Relaxed structures from a DFT study of these cases:
- a Ga vacancy with added H near the interface of amorphous HfO2 on amorphous InGaZnO4
- a Ga vacancy near the interface of amorphous HfO2 on amorphous InGaZnO4

They can include metastable forms and reference structures, such as a clean host or a free molecule. Learned potentials proposed many of the starting structures, and made any amorphous part.

A periodic cell (Ga19Hf40In20O160Zn20, charge +1, net moment 2 μB), relaxed in r2SCAN:
259
Lattice="11 0 0 0 11 0 0 0 26.3517" pbc="T T T"
O 7.904 1.052 0.095
O 6.037 8.399 0.155
In 1.681 9.305 0.287
O 4.379 5.691 0.43
O 5.187 0.12 0.454
Ga 0.802 4.344 0.697
O 3.406 8.264 0.68
O 10.271 5.56 0.819
Zn 5.145 2.068 1.008
In 9.605 2.091 0.962
O 0.124 7.929 1.216
O 7.604 9.84 1.549
Zn 6.842 7.39 1.625
O 7.103 5.371 1.737
In 4.836 9.592 1.79
In 1.875 1.049 1.905
In 9.661 9.502 1.932
O 0.757 10.259 1.943
Zn 7.228 0.661 1.98
O 0.672 2.804 1.952
O 1.738 5.388 1.986
O 3.609 2.213 2.236
Ga 8.95 5.51 2.173
In 3.595 6.56 2.154
O 6.617 2.459 2.281
O 8.616 7.429 2.388
O 9.169 3.668 2.613
Ga 0.625 6.807 2.612
O 9.201 0.866 2.727
O 5.237 7.777 2.814
O 3.264 10.549 2.81
Zn 2.896 3.829 2.94
Zn 6.148 4.179 3.062
O 2.016 7.813 3.232
O 5.885 10.996 3.271
O 4.443 4.923 3.487
O 10.334 5.939 3.644
Ga 1.79 9.657 3.604
In 10.989 3.831 3.745
Zn 4.252 1.052 3.786
Zn 8.198 2.413 3.887
O 10.127 9.257 3.992
O 1.219 0.591 4.145
O 1.827 4.05 4.551
In 8.912 7.585 4.606
In 10.196 0.274 4.684
In 5.566 7.266 4.798
Ga 6.725 10.439 4.809
O 6.749 3.256 4.94
O 7.288 6.046 4.879
O 7.111 8.706 4.972
O 10.121 2.575 5.15
O 8.121 0.609 5.296
O 3.62 6.595 5.263
O 2.452 9.549 5.348
O 3.689 2.129 5.409
In 3.453 4.531 5.717
O 5.393 0.067 5.91
In 2.084 0.617 6.107
Zn 5.465 2.089 6.116
Ga 7.086 4.66 6.092
Ga 2.87 7.98 6.183
O 9.71 7.524 6.53
O 0.093 10.645 6.611
Ga 10.693 3.162 6.83
O 4.702 8.344 6.752
O 5.415 4.952 6.905
Ga 8.013 1.024 7.124
Zn 0.076 8.751 7.17
O 0.024 4.872 7.328
Ga 4.747 10.101 7.325
O 8.332 4.75 7.415
O 1.076 2.02 7.467
O 1.664 7.647 7.485
O 6.645 2.123 7.62
O 9.352 2.223 7.742
Ga 9.575 6.1 7.674
Zn 5.59 6.909 7.685
O 2.931 4.577 7.778
O 3.053 10.677 7.792
O 8.674 10.606 8.053
Zn 1.454 5.877 8.315
In 10.597 0.553 8.503
O 7.256 7.242 8.57
Zn 2.277 2.926 8.679
Ga 4.767 4.368 8.716
O 5.885 10.385 8.675
O 4.223 2.593 9.017
In 7.54 9.202 9.089
In 8.186 3.424 9.156
O 4.601 6.258 9.231
Zn 5.747 1.286 9.281
O 10.216 6.726 9.262
O 0.43 9.636 9.311
Ga 2.267 10.077 9.368
O 6.409 4.469 9.731
O 3.449 8.838 10.056
O 10.127 1.484 10.271
O 7.284 1.931 10.341
O 1.947 6.037 10.283
O 2.053 0.531 10.414
Ga 3.437 7.035 10.436
In 6.474 6.438 10.464
O 1.739 3.139 10.566
O 9.214 4.334 10.74
O 8.792 9.603 10.738
Ga 9.784 6.147 10.923
O 6.238 8.629 10.908
O 5.022 0.515 10.959
Ga 10.637 9.398 10.998
Ga 4.775 9.752 11.135
In 3.486 1.871 11.182
In 8.589 0.697 11.433
Zn 0.637 1.4 11.51
Ga 1.587 4.683 11.502
O 4.654 3.462 11.696
O 8.146 6.72 11.687
Zn 6.554 3.122 11.807
O 4.528 6.56 11.907
O 10.783 7.806 11.907
O 0.064 5.401 12.268
O 10.692 10.743 12.268
In 7.767 8.722 12.512
In 9.642 3.665 12.715
O 3.97 9.434 12.738
Ga 4.42 4.912 12.803
O 8.127 2.249 12.908
O 7.485 10.739 12.995
O 0.384 2.612 13.083
O 2.562 4.445 13.083
O 2.916 1.304 13.216
O 6.297 4.53 13.302
Zn 4.833 7.902 13.476
O 9.587 8.409 13.734
Zn 7.431 6.068 13.815
Hf 10.881 6.821 13.903
O 9.229 5.284 13.996
O 6.668 7.797 13.987
Zn 10.496 10.162 14.085
Zn 3.4 10.561 14.108
Hf 2.102 2.754 14.196
O 1.894 7.174 14.384
Hf 7.584 0.963 14.578
O 4.427 5.642 14.624
O 1.131 8.409 14.739
O 6.083 2.257 15.111
O 9.156 0.087 15.337
O 4.305 8.493 15.318
Hf 5.638 4.175 15.378
O 0.686 10.882 15.421
O 9.11 2.694 15.476
O 3.662 3.048 15.623
O 6.25 10.805 15.745
O 7.246 5.343 15.832
O 10.584 6.172 15.807
O 3.455 0.024 15.921
O 1.031 2.465 15.908
Hf 3.493 6.773 16.012
Hf 9.218 4.601 16.062
O 2.132 5.29 16.343
Hf 10.375 1.309 16.421
Hf 4.76 1.332 16.471
Hf 5.8 9.022 16.592
Hf 1.102 9.609 16.875
O 7.448 7.984 16.969
O 2.29 7.85 17.314
Hf 2.023 3.474 17.425
O 5.541 4.129 17.377
O 10.93 4.267 17.407
O 4.981 7.001 17.377
O 10.69 8.166 17.357
Hf 0.69 6.337 17.54
O 10.563 10.677 17.802
O 8.432 4.663 17.91
Hf 6.769 5.958 18.02
O 5.919 1.354 18.114
O 3.537 2.235 18.148
O 9.443 1.973 18.15
Hf 8.917 8.65 18.248
O 2.267 10.348 18.316
O 5.141 9.654 18.421
O 7.97 10.382 18.613
O 1.093 2.238 18.805
O 2.112 5.124 18.796
Hf 3.399 8.627 19.133
Hf 5.259 3.158 19.194
Hf 9.962 3.76 19.194
O 8.038 7.089 19.226
O 10.594 6.001 19.298
Hf 9.624 0.475 19.534
Hf 2.52 0.94 19.634
O 5.8 5.248 19.644
Hf 6.332 0.192 19.788
O 1.566 7.809 19.808
O 9.887 8.788 20.061
O 6.856 2.445 20.213
O 4.532 1.263 20.351
O 8.656 4.697 20.439
Hf 1.342 5.754 20.513
O 0.434 0.143 20.568
O 4.258 7.585 20.608
O 3.018 9.967 20.619
O 9.673 2.212 20.667
O 4.135 3.791 20.783
O 0.371 4.045 20.858
Hf 9.219 6.604 20.894
O 8.118 0.147 20.95
Hf 0.641 9.129 21.127
O 2.236 1.942 21.441
O 5.979 9.872 21.448
Hf 4.672 5.689 21.53
Hf 7.62 3.534 21.723
O 0.09 6.976 21.834
Hf 0.326 2.213 21.866
O 7.923 7.777 21.893
O 2.57 5.965 22.054
O 6.496 5.182 22.231
Hf 4.111 2.315 22.317
Hf 4.163 9.212 22.276
Hf 7.902 9.735 22.396
O 2.045 8.705 22.618
O 10.063 9.511 22.626
O 8.888 5.495 22.816
O 4.05 0.212 22.85
O 6.178 2.434 22.888
O 5.063 7.364 23.08
O 8.788 2.782 23.221
O 4.135 4.262 23.197
O 0.559 0.78 23.475
O 0.416 3.359 23.541
Hf 7.212 6.676 23.547
Hf 1.514 6.978 23.488
O 8.498 0.071 24.055
O 7.196 8.743 24.12
O 3.235 2.105 24.312
Hf 9.678 4.383 24.329
Hf 10.383 10.396 24.43
Hf 7.317 1.978 24.528
O 3.969 9.257 24.514
O 6.117 0.303 24.571
O 0.079 5.99 24.608
O 2.933 6.337 24.74
Hf 4.115 0.236 24.88
O 5.869 5.821 24.888
O 0.597 8.605 24.939
Hf 1.18 2.046 24.997
Hf 3.946 4.333 25.152
O 8.476 6.399 25.198
Hf 4.572 7.403 25.301
O 8.133 3.651 25.487
O 5.501 3.067 25.741
Hf 7.255 10.004 25.766
O 10.677 3.292 25.921
Hf 10.129 7.241 25.875
O 10.814 0.75 25.977
O 2.201 3.694 26.01
O 9.272 9.229 25.955
O 2.38 0.354 26.144
Zn 6.722 4.735 26.291

A periodic cell (Ga19Hf40In20O160Zn20, net moment 1 μB), relaxed in r2SCAN:
259
Lattice="11 0 0 0 11 0 0 0 26.3517" pbc="T T T"
O 7.944 1.117 0.054
O 6.035 8.458 0.089
O 4.374 5.776 0.344
In 1.668 9.4 0.293
O 5.202 0.176 0.472
O 3.407 8.365 0.626
Ga 0.797 4.347 0.717
O 10.295 5.583 0.788
In 9.644 2.047 0.981
Zn 5.17 2.095 1.023
O 0.123 7.955 1.223
O 7.636 9.806 1.511
O 7.164 5.447 1.572
Zn 6.886 7.487 1.567
In 4.861 9.649 1.806
In 1.901 1.091 1.958
O 0.648 2.806 1.962
O 1.76 5.401 1.991
In 3.569 6.665 2.015
In 9.652 9.485 1.969
O 0.746 10.299 1.965
Zn 7.254 0.638 2.054
Ga 8.973 5.512 2.141
O 3.623 2.289 2.293
O 6.56 2.462 2.394
O 8.622 7.396 2.437
O 9.156 3.684 2.62
Ga 0.634 6.821 2.618
O 9.207 0.87 2.749
O 5.239 7.802 2.745
Zn 6.14 4.264 2.752
O 3.258 10.588 2.813
Zn 3.016 3.964 2.994
O 2.044 7.828 3.208
O 4.573 5.13 3.341
O 5.853 10.933 3.369
O 10.378 5.915 3.642
Ga 1.819 9.665 3.625
Zn 4.3 1.1 3.789
In 10.996 3.82 3.774
Zn 8.12 2.438 3.858
O 10.093 9.201 4.023
O 1.215 0.529 4.198
O 1.88 4.002 4.545
In 5.502 6.933 4.622
In 8.849 7.514 4.617
In 10.163 0.233 4.68
O 7.285 5.827 4.877
Ga 6.662 10.256 4.869
O 6.975 8.49 4.97
O 10.135 2.491 5.116
O 6.82 2.984 5.191
O 8.106 0.4 5.315
O 3.6 6.426 5.38
O 2.454 9.458 5.38
O 3.672 2.024 5.493
In 3.298 4.4 5.962
O 5.504 10.93 6.135
In 2.063 0.513 6.158
Zn 5.434 1.953 6.215
Ga 7.056 4.502 6.167
Ga 2.866 7.877 6.229
O 9.652 7.43 6.539
O 0.048 10.552 6.617
Ga 10.67 3.032 6.813
O 4.617 8.244 6.886
O 5.363 4.786 6.986
Ga 7.935 0.932 7.084
O 0.031 4.768 7.139
Zn 0.066 8.654 7.074
O 1.049 1.922 7.507
O 8.296 4.636 7.504
O 1.591 7.524 7.467
Ga 4.69 9.976 7.456
Ga 9.581 5.949 7.612
O 9.3 2.111 7.696
Zn 5.554 6.778 7.669
O 6.58 1.956 7.769
O 3.003 10.617 7.861
O 2.847 4.493 7.976
O 8.555 10.523 8.072
In 10.5 0.415 8.496
Zn 1.292 5.819 8.453
O 7.234 7.156 8.545
Zn 2.219 2.801 8.779
Ga 4.784 4.245 8.848
O 5.705 10.22 8.948
O 4.196 2.468 9.062
In 7.503 9.097 9.126
O 10.335 6.35 9.229
In 8.318 3.301 9.268
O 4.643 6.134 9.299
O 0.388 9.58 9.341
Zn 5.747 1.216 9.367
Ga 2.208 10.003 9.435
O 6.474 4.336 9.797
O 3.424 8.731 10.021
O 10.078 1.472 10.212
O 7.287 1.823 10.386
O 1.976 5.9 10.368
In 6.534 6.335 10.449
O 2.066 0.436 10.523
Ga 3.437 6.935 10.461
O 1.706 3.036 10.655
O 8.778 9.523 10.729
O 9.193 4.224 10.929
O 6.245 8.483 10.949
Ga 4.839 9.695 10.949
O 5.052 0.509 11.038
Ga 9.872 6.045 10.992
Ga 10.61 9.261 11.04
In 3.463 1.817 11.294
In 8.62 0.614 11.47
Zn 0.576 1.366 11.485
O 4.655 3.456 11.624
Ga 1.563 4.588 11.612
O 8.185 6.673 11.649
Zn 6.591 3.145 11.789
O 10.847 7.634 11.761
O 4.492 6.505 11.959
O 10.589 10.701 12.239
O 0.068 5.28 12.414
In 7.825 8.609 12.553
O 4.013 9.486 12.598
Ga 4.413 4.838 12.824
O 8.07 2.171 12.947
O 7.335 10.618 12.88
In 9.623 3.622 13.004
O 0.387 2.482 13.132
O 2.591 4.275 13.143
O 3.023 1.22 13.309
O 6.29 4.476 13.33
Zn 4.831 7.934 13.329
Hf 10.798 6.989 13.84
Zn 7.34 6.064 13.888
O 9.461 8.467 13.919
O 9.19 5.48 14.009
O 6.589 7.805 14.054
Zn 10.321 10.17 14.103
Zn 3.354 10.388 14.129
Hf 2.083 2.618 14.258
O 1.853 7.254 14.324
Hf 7.315 0.815 14.448
O 4.399 5.563 14.621
O 1.212 8.574 14.624
O 4.204 8.543 15.133
O 6.024 2.213 15.178
O 8.956 0.294 15.3
O 9.411 3.023 15.299
O 0.541 10.999 15.296
Hf 5.614 4.145 15.435
O 5.99 10.731 15.616
O 3.646 3.017 15.695
O 7.225 5.343 15.84
O 10.639 6.346 15.822
Hf 3.427 6.809 15.859
O 3.173 10.99 15.949
O 1.067 2.465 16.017
Hf 9.288 4.826 16.064
Hf 10.305 1.428 16.325
O 2.128 5.368 16.352
Hf 5.795 8.862 16.431
Hf 4.634 1.237 16.495
Hf 1.213 9.816 16.77
O 7.508 7.985 16.949
O 5.054 6.929 17.096
O 2.354 7.97 17.257
O 5.576 4.151 17.418
O 10.977 4.403 17.41
O 10.766 8.356 17.353
Hf 2.015 3.576 17.455
Hf 0.736 6.51 17.55
O 10.664 10.875 17.722
O 8.467 4.757 17.903
Hf 6.806 6.002 17.995
O 5.848 1.335 18.094
O 9.438 2.071 18.084
O 3.502 2.281 18.184
Hf 8.947 8.737 18.218
O 5.053 9.546 18.165
O 2.256 10.472 18.358
O 7.989 10.479 18.584
O 2.152 5.245 18.808
O 1.082 2.435 18.924
Hf 3.384 8.747 19.095
Hf 5.243 3.203 19.191
Hf 10.01 3.807 19.15
O 8.1 7.184 19.23
O 10.602 6.12 19.285
Hf 9.707 0.52 19.486
O 5.789 5.355 19.619
Hf 2.507 1.054 19.685
Hf 6.433 0.351 19.832
O 1.556 7.893 19.763
O 9.94 9.144 19.971
O 6.877 2.493 20.181
O 4.555 1.348 20.374
O 8.651 4.716 20.388
Hf 1.351 5.847 20.506
O 0.513 0.279 20.584
O 9.719 2.267 20.602
O 4.271 7.689 20.564
O 3.034 10.065 20.619
O 4.164 3.87 20.778
O 0.327 4.182 20.908
Hf 9.237 6.575 20.877
O 8.189 0.251 20.952
Hf 0.681 9.241 21.091
O 6.035 9.96 21.39
O 2.26 2.066 21.496
Hf 4.697 5.786 21.487
Hf 7.655 3.591 21.725
O 0.087 7.09 21.796
Hf 0.326 2.307 21.863
O 8.001 7.825 21.86
O 2.595 6.057 22.028
O 6.523 5.254 22.186
Hf 4.198 9.303 22.242
Hf 4.145 2.399 22.327
Hf 7.972 9.78 22.347
O 2.078 8.793 22.593
O 10.12 9.571 22.595
O 4.105 0.296 22.845
O 8.903 5.496 22.778
O 6.245 2.494 22.881
O 5.095 7.448 23.025
O 8.909 2.793 23.139
O 4.164 4.332 23.188
O 0.577 0.85 23.466
Hf 7.247 6.744 23.515
Hf 1.53 7.071 23.459
O 0.482 3.428 23.559
O 8.547 0.121 24.007
O 7.238 8.816 24.066
O 3.269 2.167 24.324
Hf 9.744 4.417 24.295
Hf 10.424 10.434 24.407
Hf 7.442 1.964 24.48
O 3.999 9.335 24.467
O 6.156 0.362 24.584
O 0.099 6.052 24.561
O 2.937 6.42 24.696
O 5.894 5.912 24.826
Hf 4.159 0.3 24.883
O 0.637 8.656 24.929
Hf 1.213 2.077 25.003
Hf 3.933 4.39 25.143
O 8.511 6.474 25.153
Hf 4.593 7.479 25.236
O 8.133 3.711 25.343
O 5.465 3.174 25.807
Hf 10.163 7.287 25.849
Hf 7.301 10.043 25.77
O 10.667 3.291 25.923
O 9.306 9.259 25.899
O 10.867 0.745 25.971
O 2.195 3.744 26.013
O 2.42 0.428 26.16
Zn 6.75 4.782 26.163

A periodic cell (Ga19Hf40In20O160Zn20, charge -3), relaxed in r2SCAN:
259
Lattice="11 0 0 0 11 0 0 0 26.3517" pbc="T T T"
O 7.894 1.052 0.051
O 6.068 8.392 0.082
In 1.746 9.324 0.22
O 4.382 5.711 0.432
O 5.202 0.082 0.456
Ga 0.856 4.348 0.723
O 3.448 8.265 0.667
O 10.353 5.584 0.849
In 9.54 2.155 0.912
Zn 5.252 2.017 1.022
O 0.224 7.95 1.112
O 7.613 9.777 1.523
Zn 6.979 7.478 1.571
O 7.172 5.404 1.705
In 4.861 9.561 1.813
In 9.696 9.573 1.838
O 0.756 10.284 1.819
In 1.876 1.037 1.929
O 0.755 2.848 1.988
O 1.839 5.381 1.968
Zn 7.287 0.593 2.086
O 3.665 2.132 2.201
Ga 8.994 5.49 2.21
In 3.649 6.59 2.221
O 6.664 2.416 2.348
O 8.786 7.441 2.267
Ga 0.659 6.778 2.478
O 9.3 0.789 2.594
O 9.22 3.638 2.648
O 5.376 7.737 2.767
O 3.209 10.425 2.811
Zn 2.955 3.764 2.87
Zn 6.22 4.184 2.976
O 1.993 7.828 3.122
O 4.505 4.862 3.438
O 5.827 10.857 3.364
O 10.454 5.916 3.608
Ga 1.622 9.615 3.573
Zn 4.203 0.906 3.747
In 0.097 3.839 3.813
Zn 8.147 2.442 3.924
O 10.339 9.256 3.885
O 1.24 0.586 4.074
O 1.998 4.005 4.537
O 7.671 5.951 4.537
In 9.109 7.587 4.489
In 10.18 0.353 4.562
In 5.798 7.171 4.75
Ga 6.794 10.372 4.829
O 3.687 6.81 4.899
O 7.287 8.649 4.922
O 6.703 3.275 5.014
O 10.144 2.582 5.141
O 8.121 0.684 5.162
O 3.692 1.702 5.408
O 2.089 9.401 5.424
In 3.638 4.801 5.547
Ga 7.251 4.778 5.921
In 2.022 0.527 6.146
Zn 5.37 2.134 6.133
Ga 3.015 7.971 6.124
O 5.884 0.077 6.269
O 5.634 5.6 6.287
O 9.917 7.445 6.415
O 10.957 10.726 6.392
O 4.763 8.468 6.682
Zn 0.383 8.756 6.699
Ga 10.591 2.943 6.918
Ga 7.666 0.882 7.082
O 0.125 4.666 7.18
O 1.794 7.29 7.279
O 8.355 4.785 7.386
O 3.287 4.361 7.526
Ga 9.806 5.961 7.457
Ga 4.843 10.115 7.545
O 0.965 1.843 7.599
O 9.148 2.079 7.726
O 6.471 2.212 7.718
Zn 5.599 6.975 7.696
O 8.5 10.408 7.78
O 3.099 10.647 7.817
Zn 1.738 5.498 8.084
In 10.343 0.266 8.39
O 0.559 9.496 8.609
O 7.209 7.225 8.66
O 5.978 10.506 8.882
In 7.819 3.334 9.029
Zn 2.071 2.131 9.11
O 4.492 6.367 9.098
Ga 4.21 4.473 9.24
O 10.431 6.393 9.171
In 7.631 9.167 9.188
Zn 5.484 1.331 9.494
O 3.917 2.613 9.55
Ga 2.326 9.764 9.456
Ga 10.988 8.123 9.754
O 3.94 8.915 9.911
O 6.114 4.446 9.956
O 2.445 5.291 10.033
O 1.933 0.32 10.347
O 9.766 0.845 10.27
O 9.367 8.663 10.3
Ga 3.271 7.113 10.392
O 7.065 1.955 10.48
O 9.193 3.85 10.548
In 6.367 6.565 10.543
O 1.659 8.092 10.451
Ga 9.704 5.6 10.702
O 1.347 2.711 10.878
O 6.635 8.815 11.047
O 4.836 0.533 11.183
Zn 0.344 0.863 11.346
Ga 4.984 9.714 11.274
O 8.232 6.295 11.545
In 3.288 1.775 11.59
Ga 1.736 4.372 11.593
In 8.131 0.55 11.658
O 4.589 6.648 11.685
Zn 6.635 3.367 11.81
O 0.112 5.295 11.839
O 3.487 3.883 12.202
In 8.84 8.312 12.378
O 9.57 10.237 12.46
In 9.829 3.286 12.575
O 4.315 9.277 12.929
O 7.978 2.248 13.001
Ga 4.132 5.431 12.989
O 10.84 1.546 13.127
O 6.124 4.606 13.185
O 6.832 10.807 13.215
O 10.527 7.517 13.287
O 2.643 1.004 13.401
O 2.434 6.425 13.381
O 1.105 3.889 13.567
Zn 7.742 5.887 13.662
O 7.42 7.757 13.746
Zn 5.987 8.953 13.837
O 9.444 4.761 13.97
Hf 0.41 5.976 13.972
Zn 3.219 10.274 14.115
Zn 10.287 10.711 14.065
Hf 1.406 2.157 14.466
Hf 7.184 1.07 14.698
O 4.441 5.67 14.846
O 1.938 8.884 14.855
O 5.514 2.345 15.122
Hf 3.162 7.32 15.227
O 8.771 0.002 15.369
Hf 5.784 4.336 15.355
O 0.497 0.272 15.479
O 4.899 8.419 15.507
O 7.426 5.351 15.691
O 8.388 2.551 15.762
O 1.791 5.871 15.807
O 2.813 2.685 15.891
O 10.351 6.122 15.861
O 5.955 10.957 15.947
O 0.079 2.772 15.967
Hf 9.27 4.423 16.11
O 3.185 10.889 16.069
Hf 9.831 1.237 16.548
Hf 4.447 1.323 16.58
Hf 1.389 9.772 16.649
O 7.591 7.923 16.935
Hf 6.014 9.173 17.044
O 2.515 7.933 17.216
O 10.863 8.345 17.17
O 5.495 4.4 17.35
Hf 0.693 6.498 17.37
Hf 1.743 3.367 17.512
O 10.931 4.416 17.633
O 10.222 10.672 17.827
O 8.396 4.712 17.948
O 5.859 1.597 18.086
Hf 6.813 6.156 18.094
O 5.202 7.569 18.089
Hf 9.053 8.771 18.13
O 9.274 2.019 18.35
O 3.458 2.342 18.317
O 7.558 10.163 18.387
O 2.139 10.331 18.412
O 2.153 5.169 18.564
O 4.903 10.119 18.596
O 0.983 2.026 18.743
Hf 3.53 8.581 19.027
Hf 5.25 3.335 19.145
O 8.166 7.222 19.249
Hf 9.834 3.818 19.253
O 10.62 6.2 19.324
Hf 6.282 0.336 19.713
Hf 9.795 0.475 19.678
Hf 2.568 0.879 19.717
O 5.86 5.37 19.711
O 1.677 7.826 19.741
O 10.001 9.11 19.958
O 6.833 2.584 20.217
Hf 1.398 5.811 20.338
O 4.556 1.316 20.429
O 8.649 4.796 20.521
O 0.56 0.251 20.688
O 0.417 4.102 20.74
O 4.261 7.668 20.708
O 2.963 9.977 20.674
O 8.133 0.137 20.773
O 9.701 2.259 20.797
O 4.168 3.891 20.787
Hf 9.278 6.679 20.903
Hf 0.815 9.169 21.061
O 2.285 2.071 21.416
O 6.003 9.975 21.487
Hf 4.694 5.771 21.555
Hf 7.578 3.598 21.766
O 0.154 7.082 21.771
Hf 0.394 2.329 21.888
O 7.954 7.847 21.878
O 2.555 5.96 21.975
Hf 4.144 2.38 22.313
O 6.52 5.249 22.284
Hf 4.193 9.256 22.269
Hf 7.912 9.804 22.346
O 2.092 8.709 22.642
O 10.099 9.603 22.561
O 4.023 0.263 22.859
O 6.187 2.469 22.905
O 8.942 5.605 22.864
O 5.11 7.419 23.118
O 4.165 4.322 23.208
O 8.751 2.902 23.284
Hf 1.533 6.969 23.428
O 0.608 0.86 23.464
O 0.427 3.452 23.553
Hf 7.253 6.752 23.569
O 8.518 0.156 23.974
O 7.282 8.805 24.095
O 3.277 2.169 24.315
Hf 9.685 4.447 24.381
Hf 10.396 10.451 24.366
O 3.974 9.293 24.529
O 6.126 0.334 24.564
Hf 7.337 2.003 24.574
O 0.093 6.048 24.6
O 2.947 6.343 24.701
Hf 4.13 0.274 24.872
O 5.902 5.845 24.891
O 0.602 8.661 24.888
Hf 1.204 2.075 25.017
Hf 3.986 4.346 25.167
O 8.492 6.387 25.249
Hf 4.577 7.415 25.311
O 8.215 3.632 25.62
O 5.553 3.077 25.76
Hf 7.256 10.036 25.78
O 10.8 0.81 25.93
O 10.729 3.33 25.936
Hf 10.156 7.301 25.863
O 9.296 9.28 25.903
O 2.244 3.71 26.017
O 2.387 0.408 26.11
Zn 6.779 4.792 26.276
